DFT results

KTlZn2P2 (P-3m1, #164), lattice fixed to that of RbTlZn2P2
functional: PBEsol
bulk elastic modulus: 39 GPa

KZnCoH6 (P312, #149)
functional: PBEsol
bulk elastic modulus: 41 GPa

MnGeN2 (P6_3/mmc, #194)
functional: PBEsol
bulk elastic modulus: 177 GPa

MgTiZnGa (Pmmm)
functional: PET-OMat-S (machine-learned potential)
bulk elastic modulus: 83 GPa

CdCl2-type CoCl2
functional: rev-vdW-DF2
bulk elastic modulus: 27 GPa
experiment: bulk modulus 22.9 GPa

InSbO4 (Cmcm, #63)
functional: HSE06
bulk elastic modulus: 67 GPa

Nb7Ru (Im-3m, #229)
functional: MACE-MPA-0 (machine-learned potential)
bulk elastic modulus: 199 GPa

Ga4BNP4 (R3m, #160)
functional: MACE-MPA-0 (machine-learned potential)
bulk elastic modulus: 85 GPa

GdCu2Al3 (P6/mmm)
functional: PET-OMat-S (machine-learned potential)
bulk elastic modulus: 93 GPa

Nb4FeIr3 (I4/mmm)
functional: r2SCAN
bulk elastic modulus: 259 GPa

antifluorite Mg2Sn (Fm-3m)
functional: r2SCAN
bulk elastic modulus: 47 GPa
experiment: bulk modulus 41.3 GPa (Voigt average from measured stiffnesses)

ordered NbW0.8Mo0.2 (P4/mmm, #123)
functional: SevenNet-l3i5 (machine-learned potential)
bulk elastic modulus: 244 GPa